Computed values

Compound & Case & Theory & Length of the shortest bond between central Fe and ligand O [Å] & Longest center-to-ligand Fe–O distance [Å] & θ(O–Fe–O) [deg] \\
\hline
gaseous FeO(OH)⁺ & quintet, cation of: hydroxooxoiron & ωB97X-D3(BJ) & 1.556 & 1.683 & 109 \\